DFT results

hydroxyl-covered (0001) face of alpha-Al2O3 bearing 15.3 bridged OH groups per square nanometre, Al atom (bonded to 3 Br, and to 3 O of the surface) of intact adsorbed AlBr3, adsorbate coverage of 0.73 per nm²
functional: PBEsol ΔSCF on r²SCAN+rVV10 geometries
remark: its lab check passed, but had no case like this
binding energy offset of the aluminum 2p3/2 photoemission peak from the substrate's own peak: 1.22 eV